Calculated properties

According to r²SCAN, a molybdenum substitutional on arsenic in BaPtAs₂O₈ in #147 (1 in 6) has a cell parameter a of 5.023 Å, a c of 7.864 Å, a ⟨d⟩ from the doped site to its 4 NNs of 1.787 Å and a volume change per atom of 1.829 %.